First-principles data

DFT-r2SCAN predicts that CuBiO2 (Immm) (-2.25% biaxial strain in the (010) plane, other dimensions held) has an electron effective mass of 0.36 m₀.
PBE+D3(BJ) gives 2H-WSe2 (P63/mmc, #194) an electron effective mass of 0.45 m₀.
GLLB-SC predicts that Mg2Zn2S3Se (Amm2) has an electron effective mass of 0.24 m₀.
DFT-PBE predicts that Hf2SnSiO8 (I-4m2, #119) (+3% biaxial strain in the (001) plane, other dimensions held) has an electron effective mass of 0.53 m₀.
DFT-PBEsol gives Ga6AlAs7 (R3m) (+3% uniaxial strain along [1-100], other dimensions held) (remark: doubtful: the gap is so narrow that the bands may be inverted) an electron effective mass of 0.02 m₀.
GLLB-SC predicts that a two-dimensional structure of SnSSe has an electron effective mass of 0.36 m₀.
DFT-PBE gives a two-dimensional structure of Ga3Se2S an electron effective mass of 0.18 m₀.
SCAN gives Se (P3121, #152) (+0.75% biaxial strain in the (0001) plane) an electron effective mass of 0.13 m₀.
DFT-PBE predicts that K3SbTe4 (R3c, #161) has an electron effective mass of 0.46 m₀.
Experiment gives TiO2 (anatase, I41/amd) an electron mass of 1 m_e (single crystal). AM05 predicts that cubic TiO2 (Fm-3m, #225) (remark: doubtful: the pseudopotential, basis or grid may have caused an error) has an electron effective mass of 0.54 m₀.
DFT-PBE predicts that In2Ga3P4As (Imm2) (-0.8% biaxial strain in the (010) plane) has an electron effective mass of 0.06 m₀.
DFT-PBEsol predicts that ferroelectric LiNbO3 (remark: doubtful) has an electron effective mass of 1.43 m₀.
DFT-PBEsol gives Ge3Si3N8 (Pm) (+1.5% biaxial strain in the (100) plane) an electron effective mass of 0.36 m₀.
DFT-PBEsol predicts that CdZnSnGeO6 (R3, #146) has an electron effective mass of 0.19 m₀.
DFT (LDA) predicts that Zn3SSeTe (P3m1, #156) has an electron effective mass of 0.10 m₀.
MS2 predicts that ordered Sn0.5Ge0.5O (Cmc21, #36) has an electron effective mass of 0.43 m₀.